Calculated properties

Crystal	Space group	System	Theory	Remark	Result
LaPd2Sb2	P4/nmm, No. 129	r2SCAN lattice parameters and atomic positions	LAK + Boltzmann transport with a constant mean free path	the same calculation in r2SCAN missed its lab check	ordinary Hall coefficient for B ∥ a and ωcτ ≪ 1 at 295 K (RH < 0 for electrons) 4.27 ×10⁻¹⁰ m³/C; ordinary Hall coefficient R0 in the low-field limit (T = 295 K, H ∥ c, negative for electrons) -0.170 ×10⁻¹⁰ m³/C; 295 K ordinary Hall coeff. (low field, avg. over directions, − for electrons, + for holes) 2.79 ×10⁻¹⁰ m³/C
AlB2-type magnesium diboride	-	r2SCAN lattice parameters and atomic positions	r2SCAN + Boltzmann transport with a constant mean free path	this method missed its lab check	ordinary Hall coefficient for B ∥ a and ωcτ ≪ 1 at 295 K (RH < 0 for electrons) 0.014 ×10⁻¹⁰ m³/C; ordinary Hall coefficient R0 in the low-field limit (T = 295 K, H ∥ c, negative for electrons) 2.86 ×10⁻¹⁰ m³/C; 295 K ordinary Hall coeff. (low field, avg. over directions, − for electrons, + for holes) 0.962 ×10⁻¹⁰ m³/C
Y4Co3Ga16	P4/mmm	r2SCAN structure	PBEsol + Boltzmann transport with a constant relaxation time	the same calculation in r2SCAN missed its lab check on Hall coefficients for a constant mean free path; so anisotropic that a polycrystal's value can lie far from the mean	ordinary Hall coefficient for B ∥ a and ωcτ ≪ 1 at 295 K (RH < 0 for electrons) -10.7 ×10⁻¹⁰ m³/C; ordinary Hall coefficient R0 in the low-field limit (T = 295 K, H ∥ c, negative for electrons) 2.52 ×10⁻¹⁰ m³/C; 295 K ordinary Hall coeff. (low field, avg. over directions, − for electrons, + for holes) -6.26 ×10⁻¹⁰ m³/C
NiAs-type IrSn	P63/mmc	-	r2SCAN + Boltzmann transport with electron-phonon scattering	this method missed its lab check on Hall coefficients for a constant mean free path	ordinary Hall coefficient for B ∥ a and ωcτ ≪ 1 at 295 K (RH < 0 for electrons) 0.188 ×10⁻¹⁰ m³/C; ordinary Hall coefficient R0 in the low-field limit (T = 295 K, H ∥ c, negative for electrons) -0.443 ×10⁻¹⁰ m³/C; 295 K ordinary Hall coeff. (low field, avg. over directions, − for electrons, + for holes) -0.022 ×10⁻¹⁰ m³/C
LiLaSn2	Cmcm, No. 63	after r2SCAN structural relaxation, unit cell with c < a < b	HSE06 + Boltzmann transport with a constant mean free path	the same calculation in r2SCAN missed its lab check; so anisotropic that a polycrystal's value can lie far from the mean	ordinary Hall coefficient for B ∥ a and ωcτ ≪ 1 at 295 K (RH < 0 for electrons) -28.9 ×10⁻¹⁰ m³/C; weak-field ordinary Hall coefficient at 295 K with the magnetic field along the b axis 2.21 ×10⁻¹⁰ m³/C; ordinary Hall coefficient R0 in the low-field limit (T = 295 K, H ∥ c, negative for electrons) -20.1 ×10⁻¹⁰ m³/C; 295 K ordinary Hall coeff. (low field, avg. over directions, − for electrons, + for holes) -15.6 ×10⁻¹⁰ m³/C
ZrNiAl	P-62m	r2SCAN structure	r2SCAN + SOC + Boltzmann transport with a constant relaxation time	the same calculation in r2SCAN missed its lab check on Hall coefficients for a constant mean free path; so anisotropic that a polycrystal's value can lie far from the mean	ordinary Hall coefficient for B ∥ a and ωcτ ≪ 1 at 295 K (RH < 0 for electrons) -2.28 ×10⁻¹⁰ m³/C; ordinary Hall coefficient R0 in the low-field limit (T = 295 K, H ∥ c, negative for electrons) 45.8 ×10⁻¹⁰ m³/C; 295 K ordinary Hall coeff. (low field, avg. over directions, − for electrons, + for holes) 13.8 ×10⁻¹⁰ m³/C
RhPb2	I4/mcm	r2SCAN structure	r2SCAN + Boltzmann transport with a constant mean free path	this method missed its lab check; the mean Hall coefficient's sign depends on the scattering that is assumed; the bands' parts of the mean Hall coefficient nearly cancel, so unequal scattering could change even its sign	ordinary Hall coefficient for B ∥ a and ωcτ ≪ 1 at 295 K (RH < 0 for electrons) 1.02 ×10⁻¹⁰ m³/C; ordinary Hall coefficient R0 in the low-field limit (T = 295 K, H ∥ c, negative for electrons) -2.62 ×10⁻¹⁰ m³/C; 295 K ordinary Hall coeff. (low field, avg. over directions, − for electrons, + for holes) -0.196 ×10⁻¹⁰ m³/C
YMgAg	P-62m, No. 189	r2SCAN lattice parameters and atomic positions	r2SCAN + SOC + Boltzmann transport with a constant relaxation time	the same calculation in r2SCAN missed its lab check on Hall coefficients for a constant mean free path; so anisotropic that a polycrystal's value can lie far from the mean	ordinary Hall coefficient for B ∥ a and ωcτ ≪ 1 at 295 K (RH < 0 for electrons) 3.93 ×10⁻¹⁰ m³/C; ordinary Hall coefficient R0 in the low-field limit (T = 295 K, H ∥ c, negative for electrons) 7.68 ×10⁻¹⁰ m³/C; 295 K ordinary Hall coeff. (low field, avg. over directions, − for electrons, + for holes) 5.18 ×10⁻¹⁰ m³/C
γ-Nb4N3	I4/mmm	-	r2SCAN + Boltzmann transport with electron-phonon scattering	this method missed its lab check on Hall coefficients for a constant mean free path; the phonons aren't converged	ordinary Hall coefficient for B ∥ a and ωcτ ≪ 1 at 295 K (RH < 0 for electrons) 0.107 ×10⁻¹⁰ m³/C; ordinary Hall coefficient R0 in the low-field limit (T = 295 K, H ∥ c, negative for electrons) 1.48 ×10⁻¹⁰ m³/C; 295 K ordinary Hall coeff. (low field, avg. over directions, − for electrons, + for holes) 0.564 ×10⁻¹⁰ m³/C; phonon-limited μH at 295 K (from directional averages) 1.6 cm²/Vs
antiperovskite Y3TlC	Pm-3m	r2SCAN structure	r2SCAN + Boltzmann transport with a constant relaxation time	this method missed its lab check on Hall coefficients for a constant mean free path; its Fermi surface is small, so slight doping could change this greatly	ordinary low-field Hall coefficient RH at 295 K (negative for electrons) -327 ×10⁻¹⁰ m³/C
ZrNiGa	P-62m	r2SCAN structure	r2SCAN + SOC + Boltzmann transport with a constant relaxation time	the same calculation in r2SCAN missed its lab check on Hall coefficients for a constant mean free path; so anisotropic that a polycrystal's value can lie far from the mean; numerically unsure, as it hardly conducts in one direction	ordinary Hall coefficient for B ∥ a and ωcτ ≪ 1 at 295 K (RH < 0 for electrons) -1.61 ×10⁻¹⁰ m³/C; ordinary Hall coefficient R0 in the low-field limit (T = 295 K, H ∥ c, negative for electrons) 24.7 ×10⁻¹⁰ m³/C; 295 K ordinary Hall coeff. (low field, avg. over directions, − for electrons, + for holes) 7.18 ×10⁻¹⁰ m³/C
YAu	Cmcm, No. 63	setting with a shortest and b longest	r2SCAN + Boltzmann transport with electron-phonon scattering	this method missed its lab check on Hall coefficients for a constant mean free path; the functionals disagree on the Hall coefficient's sign	ordinary Hall coefficient for B ∥ a and ωcτ ≪ 1 at 295 K (RH < 0 for electrons) -6.11 ×10⁻¹⁰ m³/C; weak-field ordinary Hall coefficient at 295 K with the magnetic field along the b axis -0.474 ×10⁻¹⁰ m³/C; ordinary Hall coefficient R0 in the low-field limit (T = 295 K, H ∥ c, negative for electrons) 6.22 ×10⁻¹⁰ m³/C; 295 K ordinary Hall coeff. (low field, avg. over directions, − for electrons, + for holes) -0.120 ×10⁻¹⁰ m³/C